Computed values

LDA predicts that Ag1 Au1 [#129] (superlattice with 2/2 periodicity) has an electronic density of states near the Fermi level (within about 0.4 eV) of 0.266 states/eV per atom.
SOGGA predicts that Al1 Au2 Hf4 In1 [#123] (superlattice with 1/1 periodicity) has an atomic volume of 19 Å³/atom.
AM05 predicts that C1 Mo1 V1 [#164] (superlattice with 4/4 periodicity) has an atomic volume of 11 Å³/atom.
TASK gives Hg2 Mg1 S1 Se4 Te1 Zn3 [#8] (superlattice with 1/1 periodicity) a calculated band gap of 1.3 eV.